Computed values

HSE06 on r2SCAN+rVV10 geometries predicts that Pbca-phase ZrO$_{2}$:Si (Si on 6.25% of cation sites) containing uncompensated vacancies on 3.12% of O sites (zero pressure, one Zr$_{30}$Si$_{2}$O$_{62}$ SQS) (remark: not checked against measurements) has a highest occupied level relative to that of the polar Pca2_1 phase, aligned at the anions of -0.07 eV and a ΔE$_{C}$ relative to the polar Pca21 phase (aligned at the anions) of -0.24 eV.
DFT-r2SCAN predicts that interstitial O in zinc-blende InP (F-43m) (in its lowest form at each charge) has a defect relaxation volume for q = 0 of 13.8 Å3, a biaxial strain coefficient of the defect formation energy ((001) plane, tensile positive), lowest value over all orientations, charge state 0 of -69 meV/%, a biaxial strain coefficient of the defect formation energy ((001) plane, tensile positive), highest value over all orientations, charge state 0 of -45 meV/%, a strain derivative of the defect formation energy for uniaxial stress along [110] (tensile strain positive), charge state 0, minimum over defect orientations of -69 meV/% and a strain derivative of the defect formation energy for uniaxial stress along [110] (tensile strain positive), charge state 0, maximum over defect orientations of 3 meV/%.
HSE06 on r2SCAN+rVV10 geometries gives the 180° wall between polar domains on the (11$\bar{2}$0) plane of wurtzite Zn$_{0.833}$Cd$_{0.167}$O (armchair IDB, one random alloy configuration, 240 sites) (remark: not checked against measurements) a σ$_{DW}$ of 152 mJ/m² and a mean ΔE$_{DW}$,mig (flat wall, single step) of 133 mJ/m².
r2SCAN+rVV10 gives trimethyl(pyrrolidino)silane adsorbed on Ru(0001), with a quarter layer of O in hcp hollows (2×2) (coverage 0.99 per nm², intact) a length of the shortest adsorbate-to-surface H-Ru bond of 1.94 Å, a largest C-H bond length change, adsorbed minus free molecule of 0.093 Å, a largest C-N bond length change, adsorbed minus free molecule of -0.056 Å and a largest Si-N bond length change, adsorbed minus free molecule of 0.029 Å.
r2SCAN ΔSCF predicts that an O atom (neighbours Ga at 1.91 Å (which has 4 O), Zn at 1.97 Å (4 O), Zn at 2.03 Å (4 O), Zn at 2.03 Å (4 O)) in amorphous Ga-Zn mixed oxide with a molar Ga-to-Zn ratio of 1:5 (pristine structure from quench run 1) (remark: not checked against measurements; a learned potential made the glass) has an oxygen 1s core-level binding energy minus its mean value in the film without defects of 0.30 eV.
ωB97X-D3(BJ) gives gaseous 2-C4F8⁺ (doublet, cation of: (E)-octafluoro-2-butene) a minimum C atomic spin population (Hirshfeld) of 0.01 and a maximum Hirshfeld spin population on a single C atom of 0.33.
PBEsol on HSE06 geometries predicts that a Si dangling bond (backed by three Si) (charge -1; 0.5 Å into the Si from the Si/SiO2 interface at the channel's upper face; nearest its centre are Si at 0.0 Å, Si at 2.3 Å and Si at 2.3 Å) in a stack of HfO$_{2}$/nitrided SiO$_{2}$/Si(001) (remark: atoms' shifts narrowly missed their lab check; one small model of the interface) has an initial-state Si 2p binding-energy shift caused by the defect (one atom 3.9 Å from the defect's centre, the 4th highest in value of 4 sorts there) of -0.38 eV, a defect-induced initial-state Si 2p binding-energy shift for one atom 3.9 Å from the defect center (3rd highest value among 4 site types at that distance) of -0.27 eV, a defect-induced Si 2p XPS binding energy shift in the initial-state approximation for an atom located 3.9 Å from the center of the defect, ranked 2nd of the 4 types there in descending order of value of -0.21 eV, an initial-state ΔBE(Si 2p) due to the defect (single atom, highest ΔBE of 4 site types 3.9 Å from defect center) of -0.15 eV and an initial-state shift in the 1s binding energy of one oxygen atom caused by the defect centered 3.9 Å away of -0.39 eV.
HSE06 on r2SCAN geometries gives an In atom (bonded to 5 O at 2.06 to 2.26 Å) in amorphous InGaZnO$_{4}$ (a-InGaZnO$_{4}$) (pristine structure from quench run 8) (remark: such values missed their lab check, which had only other elements; a learned potential made the glass) a ¹¹⁵In quadrupolar coupling constant C_Q of -238 MHz.